Simulation summary

Σ5 (210)[001] symmetric tilt GB in CsCl-type NiAl with Ni on Al sites, 1.36 solute atoms per nm² by r2SCAN + Landauer transport (remark: this method missed its lab check on pure metals' clean boundaries; may not be converged) -> segregation-induced change in GB specific resistance 0.054 fΩ m², specific resistance 0.871 fΩ m², mean electron reflection probability 47.0 %, areal Landauer conductance 0.5395 ×10¹⁵ S/m²
niobium metal (Im-3m, cubic), in shear on (001) along [100], other stresses relaxed by r²SCAN (remark: this method missed its lab check; the structure may change to another form before the highest stress; the crystal gives way abruptly) -> theoretical shear strength at the first true-stress peak 13.0 GPa
silicon, substitutional C impurity adjacent to a substitutional N impurity, charge 0, spin 1/2, about C3v symmetry, nucleus: Si with 1 C at 1.90 Å and 3 Si at 2.38 to 2.41 Å, 1.9 Å from the atom with the most spin, mean of 3 alike by r2SCAN on HSE06 geometries (remark: sensitive to the k-mesh; rough, as it's sensitive to the k-mesh; the isotropic part lacks core polarization) -> ²⁹Si isotropic hyperfine coupling constant 28.5 MHz, ²⁹Si anisotropic hyperfine parameter b (with A∥ = a + 2b) 0.68 MHz
a-In–Ga–Zn–O with cation ratio In:Ga:Zn = 4:2:3, Zn atom (neighbours O at 1.92, 1.98, 2.13 and 2.29 Å; H at 1.69 Å; nearest metal Ga at 2.99 Å; 1.69 Å from the defect) at interstitial H (charge -1; as H on metal; nearest metals Zn at 1.7 Å, In at 2.0 Å, Ga at 2.5 Å, Zn at 3.0 Å and In at 3.1 Å) by r²SCAN (remark: not checked against measurements; a learned potential made the glass; usually not the lowest form at this charge; includes a lasting rearrangement of the glass; without the cell's charged background, about 0.2 eV higher per unit of positive charge; with the core hole its sign may differ) -> initial-state contribution to the Zn 1s binding energy shift from the average over Zn atoms in the defect-free film 0.21 eV, Zn 1s binding energy shift in the initial-state approximation, relative to the same atom without the defect -0.09 eV
gas-phase reaction GaH2(NEt2) → GaH + HNEt2 by ωB97M(2)//PBE0-D3(BJ) (remark: not checked against measurements) -> single-step barrier height in enthalpy at 298 K 248.8 kJ/mol
amorphous TiO2 with 4.1 OH per nm², MoCl5 adsorbed on a full inhibitor layer of bis(dimethylamino)dimethylsilane (bound by SiMe2(NMe2)2 + H* → SiC4H12N* + C2H7N; 2.0 per nm²), 1.46 nm² cell by HSE06-D3(BJ)//r2SCAN+rVV10 (remark: not checked against measurements; its electronic state is in doubt; one patch of a glass that a learned potential made; the adsorbed precursor is ionized, so this holds only at about one per cell) -> molecular adsorption energy (negative if bound) -0.88 eV
gas-phase dissociative electron attachment e⁻ + nBuOH → CH2CH2OH + C2H5⁻, parent molecule: 1-butanol by ωB97M-V//ωB97X-D3(BJ) (remark: not checked against measurements) -> thermochemical reaction threshold ΔE(0 K) 3.98 eV
aluminum antimonide (F-43m, cubic), (111) ESF by PBEsol on r2SCAN geometries -> change in electron potential energy across the fault in the direction of the cation face 0.009 eV